First-principles data

Calculations on rock-salt ZrN (Fm-3m) (spin-orbit: if heavy) with DFT (r2SCAN) yield a lowest principal value of ρ_e-ph at 300 K from r2SCAN with any correction for spin-orbit interaction of 14.45 μΩ cm, a r2SCAN electrical resistivity anisotropy ratio (max/min, including any SOC correction) of 1.00, a phonon contribution to the resistivity at 77 K from Ziman's formula with the r2SCAN functional and any spin-orbit coupling (SOC) correction of 1.39 μΩ cm, a temperature coefficient of the phonon-limited resistivity at 300 K (r2SCAN, with any spin-orbit correction) of 0.421 % per K, an electron Drude lifetime τ_D at T = 300 K from r2SCAN, with spin–orbit correction if any of 4.3 fs and a plasma frequency ω_p (r²SCAN, with any spin-orbit correction) of 8.90 eV. With hybrid DFT (HSE06), we obtain for monoclinic Cl1 Mo1 O4 Sm1 (C2/m) an E_form of -2.57 eV/atom. Calculations on monoclinic Ca2 Fe1 O6 Ta1 (P2₁/m) with DFT (r2SCAN) yield an atomic volume of 11.7 Å3/atom. With HSE06 with spin-orbit coupling where it matters, at 300 K, we obtain for BiScO4 (P2/c) a conduction-band DOS effective mass from HSE06 of 0.44 m_e. Calculations on the triclinic F4 Sn1 Zn1(001) surface (P1̄) with DFT (r2SCAN) yield a surface energy γ of 0.17 J m-2. Calculations on orthorhombic Ho1 Ru1 Si1 (Pnma) with DFT (r2SCAN) (remark: 4f moments left out) yield a total magnetic moment per atom of 0.00 μB/atom. Calculations on trigonal Cs1 O8 P3 (P3̄) with DFT (r2SCAN) yield a total magnetic moment per atom of 0.00 μB/atom. With r²SCAN+rVV10, we obtain for the cubic N1 Pt2 Zr4(110) surface (Fd3̄m) a surface energy γ of 2.46 J m-2. Calculations on tetragonal Cu1 In5 Se8 (P4̄2m) with DFT (r2SCAN) yield a κ_L along the highest-κ direction at 300 K (r2SCAN, BTE) of 3.73 W m⁻¹ K⁻¹. Calculations on tetragonal Ga1 Pd1 Zr4 (I422) with phonons alone in r²SCAN, at 300 K yield a r2SCAN electron mean free path at 300 K of 2.0 nm. Calculations on orthorhombic Bi3 Sc4 Se1 (Cmmm) with DFT (r2SCAN) yield an atomic volume of 25.5 Å3/atom. With Ziman's formula (on r²SCAN's electron-phonon coupling, with PBEsol's spin-orbit correction), we obtain for BaPtGe (P213) a phonon-limited temperature coefficient of resistivity α (300 K) of 0.351 % per K. With HSE06, on the structure from r²SCAN+U, we obtain for monoclinic Ba1 Gd1 K1 Mo3 O12 (Cc) an electronic dielectric constant of 3.39. With phonons at Γ and the response to a field (r²SCAN), we obtain for AgIn5S8 (F-43m) a zero-frequency dielectric constant ε(0) given to AMSET of 13.1 and an effective POP energy of 36 meV. Calculations on Bi2Ti4O11 (C2/m) with hybrid DFT (HSE06) yield a calculated smallest direct band-gap energy E_g,dir of 3.99 eV. Calculations on rhombohedral As1 Cd1 In1 S1 (R3m) with r²SCAN+rVV10 yield a κ_L along the highest-κ direction at 300 K (r2SCAN, BTE) of 12.86 W m⁻¹ K⁻¹.